First-principles data

We ran r²SCAN+U on monoclinic Cr3 F7 (space group C2/m) and found that its E(lowest non-FM order) − E(FM) is -57.8 meV per magnetic atom.
We ran r2SCAN on orthorhombic Ag1 H1 S1 (space group Fdd2) and found that its magnetic moment is 0.00 μ_B/atom.
We ran r2SCAN on ThMgSi (space group I4/mmm) and found that its magnetic moment is 0.00 μ_B/atom.
We ran r²SCAN+rVV10 on tetragonal Ag2 Ba1 Ge2 (space group I4/mmm) and found that its formation energy from the elements is -0.37 eV atom⁻¹.
When cubic Al1 W3 (space group Pm-3n) is calculated with PBE, the formation energy from the elements is -0.07 eV atom⁻¹.
When cubic Ag2 Dy1 In1 (space group Fm-3m) is calculated with r2SCAN (remark: 4f moments left out), the magnetic moment is 0.00 μ_B/atom.
We ran r2SCAN on LaNi3B (space group Imma) and found that its formation energy from the elements is -0.43 eV atom⁻¹.
When monoclinic Ac2 Ni1 O6 Pd1 (space group C2/m) is calculated with r²SCAN+U, the mass density is 9.29 g/cm3 and the decomposition energy (negative if stable) is -50 meV atom⁻¹.